Calculated properties

We ran DFT-r2SCAN on Ba2NiTe2F2 [P-4m2] and found that its total magnetic moment per atom is 0.00 μB/atom.
We ran r2SCAN+U on FeTiAsO6 [P-31c] and found that its average spin moment ms per Fe site including the moments it induces is 5 μ_B.
When calcium rhodium silicide (CaRh₄Si₃) [No. 123] is calculated with DFT-r2SCAN, the maximum ρλ over the transport axes is 14.8 ×10⁻¹⁶ Ω m².
When Mg4SnSi [P4/mmm] is calculated with DFT-r2SCAN, the mean atomic volume is 23.4 Å3/atom.
We ran DFT-HSE06 on C15H10BrNO2 [Cc] and found that its theoretical smallest valence-to-conduction band separation at the same k-point is 3.83 eV and its theoretical band gap including spin-orbit coupling is 3.82 eV.
We ran DFT-r2SCAN on Al₂Ir₂NiZr₃Mg [No. 38] (remark: metallic, and in good metals electrons carry most of the heat) and found that its electronic thermal conductivity from the Wiedemann–Franz law at 300 K is 14 W m⁻¹ K⁻¹, its K/G is 2.55, its vl is 5.15 km s⁻¹, its speed of sound (transverse waves) is 2.61 km s⁻¹, its Debye sound velocity vD is 2.93 km s⁻¹, its Debye temperature (ΘD) is 338 K and its κ_min is 0.87 W m⁻¹ K⁻¹.
We ran r2SCAN+rVV10 on tantalum telluride (Ta₂Te) [No. 129] and found that its average Bader volume of Ta is 17.2 Å^3 and its average Bader volume of Te is 30.2 Å^3.
When scandium hafnium nickel silicide (Sc₂HfNi₄Si₄) [No. 71] is calculated with DFT-r2SCAN, the elastic constant C11 is 288 GPa, the elastic constant C12 is 105 GPa, the elastic constant C13 is 92.3 GPa, the elastic constant C22 is 309 GPa, the elastic constant C23 is 78.7 GPa and the elastic constant C33 is 320 GPa.
We ran r2SCAN shifted to the HSE06 gap on LiAlSeS [Cc] and found that its refractive index extrapolated to infinite wavelength is 2.10, its electronic dielectric constant is 4.41, its RI at 589 nm is 2.17, its double refraction at long wavelengths is 0.034, its 589 nm birefringence is 0.041 and its νd is 23.
We ran DFT-r2SCAN on ScHfPd4Si2 [Amm2] and found that its unsigned quadrupole coupling constant (QCC) of Hf is 607 MHz and its highest-frequency Hf NQR line is 125 MHz.
We ran DFT-r2SCAN on HfZrPd₄Zn₂ intermetallic [No. 123] and found that its Hf 5d PDOS at EF (states/eV/Hf atom) is 0.92, its Zr 4d PDOS at EF (states/eV/Zr atom) is 1.06, its Pd 4d PDOS at EF (states/eV/Pd atom) is 0.24 and its Zn 3d PDOS at EF (states/eV/Zn atom) is 0.008.
We ran r2SCAN+rVV10 on C₁₈H₁₈Br₂O₁₀ [No. 2] and found that its E above hull is 218 meV/atom, its atomisation energy per atom is 4.87 eV per atom and its calculated density is 1.95 g/cm3.